DFT results

Within HSE06 on r²SCAN geometries, Si3Ge (P-4m2) with Ga on 2.08% of the Si sites (7.5×10²⁰ cm⁻³) (ordered alloy, periodic array of neutral dopants, site beside 2 Si and 2 Ge, at the undoped r2SCAN lattice, site symmetry mm2, no spin-orbit coupling) (remark: this method missed its lab check; another form is close in energy, and other methods may prefer it) is found to have a rigid-band optical mass of the undoped host at the same hole density of 0.348 m₀ and an unscreened plasma energy of the undoped host in the rigid-band approximation at the same hole concentration of 1.73 eV. Within TASK on r²SCAN geometries, heavily phosphorus-doped Si<sub>3</sub>Ge (P-4m2, doping concentration 1.9 × 10²⁰ cm⁻³, 1.56% of the Ge sublattice) (periodically doped ordered alloy, neutral impurities, r2SCAN cell parameters from before doping, excluding SOC) (remark: the same calculation in HSE06 missed its lab check; the sampled k-points may miss some valleys) is found to have an electron optical effective mass (undoped host, same electron concentration, jellium background) of 0.445 m₀ and an unscreened free-carrier plasma energy of the undoped crystal with as many electrons and a uniform neutralising background of 0.764 eV. diamond-structure Si (Fd-3m) in which Ga replaces 1.56% of the atoms (N_Ga = 7.7×10²⁰ cm⁻³) (periodic dopants in the neutral charge state, lattice vectors of the r2SCAN-relaxed undoped host, spin-orbit effects omitted) was studied in LAK on r²SCAN geometries (remark: the same calculation in HSE06 missed its lab check), where its rigid-band optical mass of the undoped host at the same hole density equals 0.380 m₀ and its unscreened plasma energy of the undoped host in the rigid-band approximation at the same hole concentration equals 1.68 eV. 3C-SiC (F-43m) with As on 6.25% of the C sites (3.0×10²¹ cm⁻³) (periodic array of neutral dopants, at the undoped r2SCAN lattice, no spin-orbit coupling) was studied in HSE06 on r²SCAN geometries (remark: this method missed its lab check), where its optical mass for the same number of electrons added to the frozen bands of the undoped host equals 0.402 m₀ and its unscreened plasma energy of the undoped host in the rigid-band approximation at the same electron concentration equals 3.22 eV. the P-4m2 phase of Si<sub>3</sub>Ge with antimony substituted for 6.25% of its germanium atoms (7.5×10²⁰ dopants per cm³) (periodically doped ordered alloy, neutral impurities, r2SCAN cell parameters from before doping, excluding SOC) was studied in LAK on r²SCAN geometries (remark: the same calculation in HSE06 missed its lab check; the sampled k-points may miss some valleys), where its electron optical effective mass (undoped host, same electron concentration, jellium background) equals 0.456 m₀ and its unscreened free-carrier plasma energy of the undoped crystal with as many electrons and a uniform neutralising background equals 1.51 eV. SiGe (space group F-43m) doped with 7.3×10²⁰ cm⁻³ Bi occupying 3.12% of the Ge sublattice (periodically doped ordered alloy, neutral impurities, r2SCAN cell parameters from before doping, excluding SOC) was studied in DFT (r2SCAN) (remark: the same calculation in HSE06 missed its lab check), where its optical mass for the same number of electrons added to the frozen bands of the undoped host equals 0.370 m₀ and its unscreened plasma energy of the undoped host in the rigid-band approximation at the same electron concentration equals 1.65 eV. SiGe (space group F-43m) doped with 7.3×10²⁰ cm⁻³ Bi occupying 3.12% of the Si sublattice (periodically doped ordered alloy, neutral impurities, r2SCAN cell parameters from before doping, excluding SOC) was studied in DFT (r2SCAN) (remark: the same calculation in HSE06 missed its lab check), where its optical mass for the same number of electrons added to the frozen bands of the undoped host equals 0.370 m₀ and its unscreened plasma energy of the undoped host in the rigid-band approximation at the same electron concentration equals 1.65 eV. SiGe (F-43m) with Al on 6.25% of the Ge sites (1.5×10²¹ cm⁻³) (ordered alloy, periodic array of neutral dopants, at the undoped r2SCAN lattice, no spin-orbit coupling) was studied in HSE06 on r²SCAN geometries (remark: this method missed its lab check), where its rigid-band optical mass of the undoped host at the same hole density equals 0.349 m₀ and its unscreened plasma energy of the undoped host in the rigid-band approximation at the same hole concentration equals 2.41 eV. Within TASK on r²SCAN+rVV10 geometries, W-site-doped 2H-WSe<sub>2</sub> (P63/mmc) with an atomic ratio Nb/(W + Nb) of 3.12% (5.0×10²⁰ cm⁻³) (bulk layered material, ordered neutral dopants, lattice constants fixed at pristine r2SCAN+rVV10 values, SOC neglected) (remark: the same calculation in HSE06 missed its lab check; the sampled k-points may miss some valleys) is found to have an optical mass of the pristine host at the same hole density with compensating jellium of 0.837 m₀ and an unscreened plasmon energy of the undoped host at matched hole density in a homogeneous neutralizing background of 0.911 eV. Within LAK on r²SCAN geometries, 3C-SiC (F-43m) with As on 3.7% of the C sites (1.8×10²¹ cm⁻³) (periodic array of neutral dopants, at the undoped r2SCAN lattice, no spin-orbit coupling) (remark: the same calculation in HSE06 missed its lab check) is found to have an optical mass for the same number of electrons added to the frozen bands of the undoped host of 0.388 m₀ and an unscreened plasma energy of the undoped host in the rigid-band approximation at the same electron concentration of 2.52 eV. 2H-MoSe2 (P63/mmc) with Br on 1.56% of the Se sites (5.0×10²⁰ cm⁻³) (bulk layered crystal, periodic array of neutral dopants, at the undoped r2SCAN+rVV10 lattice, no spin-orbit coupling) was studied in LAK on r²SCAN+rVV10 geometries (remark: the same calculation in HSE06 missed its lab check; the sampled k-points may miss some valleys), where its electron optical effective mass (undoped host, same electron concentration, jellium background) equals 0.667 m₀ and its unscreened free-carrier plasma energy of the undoped crystal with as many electrons and a uniform neutralising background equals 1.02 eV. SiGe (space group F-43m) doped with 7.3×10²⁰ cm⁻³ Al occupying 3.12% of the Ge sublattice (periodically doped ordered alloy, neutral impurities, r2SCAN cell parameters from before doping, excluding SOC) was studied in HSE06 on r²SCAN geometries (remark: this method missed its lab check), where its rigid-band optical mass of the undoped host at the same hole density equals 0.323 m₀ and its unscreened plasma energy of the undoped host in the rigid-band approximation at the same hole concentration equals 1.77 eV. Si (Fd-3m) with B on 3.12% of the Si sites (1.5×10²¹ cm⁻³) (periodic array of neutral dopants, at the undoped r2SCAN lattice, no spin-orbit coupling) was studied in LAK on r²SCAN geometries (remark: the same calculation in HSE06 missed its lab check), where its rigid-band optical mass of the undoped host at the same hole density equals 0.409 m₀ and its unscreened plasma energy of the undoped host in the rigid-band approximation at the same hole concentration equals 2.29 eV. Within LAK on r²SCAN geometries, 4H-SiC:Al (P63mc, 0.781% of Si sites, [Al] = 3.8×10²⁰ cm⁻³) (neutral dopant in a periodic supercell, hexagonal site with 4 C neighbors, undoped r2SCAN lattice parameters, 3m site symmetry, without SOC) (remark: the same calculation in HSE06 missed its lab check; another form is close in energy, and other methods may prefer it) is found to have a rigid-band optical mass of the undoped host at the same hole density of 1.17 m₀ and an unscreened plasma energy of the undoped host in the rigid-band approximation at the same hole concentration of 0.666 eV. Within TASK on r²SCAN geometries, Si3Ge (P-4m2) with As on 6.25% of the Ge sites (7.5×10²⁰ cm⁻³) (ordered alloy, periodic array of neutral dopants, at the undoped r2SCAN lattice, no spin-orbit coupling) (remark: the same calculation in HSE06 missed its lab check; the sampled k-points may miss some valleys) is found to have an electron optical effective mass (undoped host, same electron concentration, jellium background) of 0.432 m₀ and an unscreened free-carrier plasma energy of the undoped crystal with as many electrons and a uniform neutralising background of 1.55 eV. Within r²SCAN on r²SCAN+rVV10 geometries, 2H-MoSe2 (P63/mmc) with V on 12.5% of the Mo sites (2.0×10²¹ cm⁻³) (bulk layered crystal, periodic array of neutral dopants, at the undoped r2SCAN+rVV10 lattice, no spin-orbit coupling) (remark: the same calculation in HSE06 missed its lab check) is found to have a rigid-band optical mass of the undoped host at the same hole density of 1.05 m₀ and an unscreened plasma energy of the undoped host in the rigid-band approximation at the same hole concentration of 1.63 eV. 4H-SiC:As (P63mc, 1.56% of Si sites, [As] = 7.6×10²⁰ cm⁻³) (neutral impurity under periodic boundary conditions, cubic-like (k) site surrounded by 4 C, site-symmetry group 3m, cell held at the undoped r2SCAN lattice, without spin-orbit coupling) was studied in LAK on r²SCAN geometries (remark: the same calculation in HSE06 missed its lab check; another form is close in energy, and other methods may prefer it), where its optical mass for the same number of electrons added to the frozen bands of the undoped host equals 0.433 m₀ and its unscreened plasma energy of the undoped host in the rigid-band approximation at the same electron concentration equals 1.55 eV. Within DFT (r2SCAN), the P-4m2 phase of Si<sub>3</sub>Ge with aluminum substituted for 0.694% of its silicon atoms (2.5×10²⁰ dopants per cm³) (ordered alloy, periodic array of neutral dopants, site beside 2 Si and 2 Ge, at the undoped r2SCAN lattice, site symmetry mm2, no spin-orbit coupling) (remark: the same calculation in HSE06 missed its lab check; another form is close in energy, and other methods may prefer it) is found to have a rigid-band optical mass of the undoped host at the same hole density of 0.317 m₀ and an unscreened plasma energy of the undoped host in the rigid-band approximation at the same hole concentration of 1.05 eV. 3C-SiC (F-43m) with Bi on 3.7% of the Si sites (1.8×10²¹ cm⁻³) (periodic array of neutral dopants, at the undoped r2SCAN lattice, no spin-orbit coupling) was studied in TASK on r²SCAN geometries (remark: the same calculation in HSE06 missed its lab check), where its optical mass for the same number of electrons added to the frozen bands of the undoped host equals 0.356 m₀ and its unscreened plasma energy of the undoped host in the rigid-band approximation at the same electron concentration equals 2.63 eV. Within TASK on r²SCAN+rVV10 geometries, S-site-doped 2H-MoS<sub>2</sub> (P63/mmc) with an atomic ratio As/(S + As) of 1% (3.7×10²⁰ cm⁻³) (bulk layered material, ordered neutral dopants, lattice constants fixed at pristine r2SCAN+rVV10 values, SOC neglected) (remark: the same calculation in HSE06 missed its lab check) is found to have an optical mass of the pristine host at the same hole density with compensating jellium of 0.753 m₀ and an unscreened plasmon energy of the undoped host at matched hole density in a homogeneous neutralizing background of 0.822 eV. Within TASK on r²SCAN geometries, SiGe (space group F-43m) doped with 3.7×10²⁰ cm⁻³ Bi occupying 1.56% of the Ge sublattice (periodically doped ordered alloy, neutral impurities, r2SCAN cell parameters from before doping, excluding SOC) (remark: the same calculation in HSE06 missed its lab check) is found to have an optical mass for the same number of electrons added to the frozen bands of the undoped host of 0.323 m₀ and an unscreened plasma energy of the undoped host in the rigid-band approximation at the same electron concentration of 1.25 eV. W-site-doped 2H-WSe<sub>2</sub> (P63/mmc) with an atomic ratio Ta/(W + Ta) of 4.17% (6.7×10²⁰ cm⁻³) (bulk layered material, ordered neutral dopants, lattice constants fixed at pristine r2SCAN+rVV10 values, SOC neglected) was studied in LAK on r²SCAN+rVV10 geometries (remark: the same calculation in HSE06 missed its lab check), where its rigid-band optical mass of the undoped host at the same hole density equals 0.829 m₀ and its unscreened plasma energy of the undoped host in the rigid-band approximation at the same hole concentration equals 1.06 eV. 4H-SiC (P63mc) with Sb on 0.781% of the Si sites (3.8×10²⁰ cm⁻³) (periodic array of neutral dopants, site beside 4 C (hexagonal), at the undoped r2SCAN lattice, site symmetry 3m, no spin-orbit coupling) was studied in DFT (r2SCAN) (remark: the same calculation in HSE06 missed its lab check; another form is close in energy, and other methods may prefer it), where its optical mass for the same number of electrons added to the frozen bands of the undoped host equals 0.407 m₀ and its unscreened plasma energy of the undoped host in the rigid-band approximation at the same electron concentration equals 1.13 eV. the P-4m2 phase of Si<sub>3</sub>Ge with bismuth substituted for 0.694% of its silicon atoms (2.5×10²⁰ dopants per cm³) (ordered alloy, periodic array of neutral dopants, site beside 2 Si and 2 Ge, at the undoped r2SCAN lattice, site symmetry mm2, no spin-orbit coupling) was studied in DFT (r2SCAN) (remark: the same calculation in HSE06 missed its lab check; another form is close in energy, and other methods may prefer it; the sampled k-points may miss some valleys), where its electron optical effective mass (undoped host, same electron concentration, jellium background) equals 0.436 m₀ and its unscreened free-carrier plasma energy of the undoped crystal with as many electrons and a uniform neutralising background equals 0.892 eV. P-doped 3C-SiC (F-43m) with 6.25% of the C sites substituted (3.0×10²¹ cm⁻³) (periodic dopants in the neutral charge state, lattice vectors of the r2SCAN-relaxed undoped host, spin-orbit effects omitted) was studied in LAK on r²SCAN geometries (remark: the same calculation in HSE06 missed its lab check), where its optical mass for the same number of electrons added to the frozen bands of the undoped host equals 0.419 m₀ and its unscreened plasma energy of the undoped host in the rigid-band approximation at the same electron concentration equals 3.15 eV. Within LAK on r²SCAN geometries, SiGe (F-43m) with Bi on 3.7% of the Ge sites (8.7×10²⁰ cm⁻³) (ordered alloy, periodic array of neutral dopants, at the undoped r2SCAN lattice, no spin-orbit coupling) (remark: the same calculation in HSE06 missed its lab check) is found to have an optical mass for the same number of electrons added to the frozen bands of the undoped host of 0.385 m₀ and an unscreened plasma energy of the undoped host in the rigid-band approximation at the same electron concentration of 1.76 eV. Within DFT (r2SCAN), crystalline SiGe (F-43m) containing 6.25 Sb_Si impurities per hundred Si sites (1.5×10²¹ cm⁻³) (periodically doped ordered alloy, neutral impurities, r2SCAN cell parameters from before doping, excluding SOC) (remark: the same calculation in HSE06 missed its lab check; the sampled k-points may miss some valleys) is found to have an electron optical effective mass (undoped host, same electron concentration, jellium background) of 0.392 m₀ and an unscreened free-carrier plasma energy of the undoped crystal with as many electrons and a uniform neutralising background of 2.27 eV. Within LAK on r²SCAN geometries, Si (Fd-3m) with Al on 1.85% of the Si sites (9.2×10²⁰ cm⁻³) (periodic array of neutral dopants, at the undoped r2SCAN lattice, no spin-orbit coupling) (remark: the same calculation in HSE06 missed its lab check) is found to have a rigid-band optical mass of the undoped host at the same hole density of 0.387 m₀ and an unscreened plasma energy of the undoped host in the rigid-band approximation at the same hole concentration of 1.81 eV. Within TASK on r²SCAN geometries, Si<sub>3</sub>Ge (space group P-4m2) with 4.17% of the Si atoms replaced by Sb (1.5×10²¹ cm⁻³) (ordered alloy, periodic array of neutral dopants, site beside 2 Si and 2 Ge, at the undoped r2SCAN lattice, site symmetry mm2, no spin-orbit coupling) (remark: the same calculation in HSE06 missed its lab check; another form is close in energy, and other methods may prefer it; the sampled k-points may miss some valleys) is found to have an electron optical effective mass (undoped host, same electron concentration, jellium background) of 0.450 m₀ and an unscreened free-carrier plasma energy of the undoped crystal with as many electrons and a uniform neutralising background of 2.15 eV. Si<sub>3</sub>Ge (space group P-4m2) with 12.5% of the Ge atoms replaced by Bi (1.5×10²¹ cm⁻³) (periodically doped ordered alloy, neutral impurities, r2SCAN cell parameters from before doping, excluding SOC) was studied in LAK on r²SCAN geometries (remark: the same calculation in HSE06 missed its lab check; the sampled k-points may miss some valleys), where its electron optical effective mass (undoped host, same electron concentration, jellium background) equals 0.473 m₀ and its unscreened free-carrier plasma energy of the undoped crystal with as many electrons and a uniform neutralising background equals 2.10 eV. SiGe (space group F-43m) doped with 2.2×10²⁰ cm⁻³ P occupying 0.926% of the Si sublattice (periodically doped ordered alloy, neutral impurities, r2SCAN cell parameters from before doping, excluding SOC) was studied in TASK on r²SCAN geometries (remark: the same calculation in HSE06 missed its lab check), where its optical mass for the same number of electrons added to the frozen bands of the undoped host equals 0.306 m₀ and its unscreened plasma energy of the undoped host in the rigid-band approximation at the same electron concentration equals 0.988 eV. Within TASK on r²SCAN geometries, the 4H polytype of SiC (P6₃mc) with nitrogen substituted for 2.08% of its carbon atoms (1.0×10²¹ dopants per cm³) (neutral impurity under periodic boundary conditions, cubic-like (k) site surrounded by 4 Si, site-symmetry group 3m, cell held at the undoped r2SCAN lattice, without spin-orbit coupling) (remark: the same calculation in HSE06 missed its lab check; another form is close in energy, and other methods may prefer it) is found to have an optical mass for the same number of electrons added to the frozen bands of the undoped host of 0.416 m₀ and an unscreened plasma energy of the undoped host in the rigid-band approximation at the same electron concentration of 1.83 eV.